Computed values

calcium magnesium disilicate diopside (ε_biax = -2% in the (001) plane) was studied in DFT-r2SCAN, where its energy relative to the unstrained cell equals 7.877 meV/atom and its mean in-plane stress, positive in tension equals -5.581 GPa.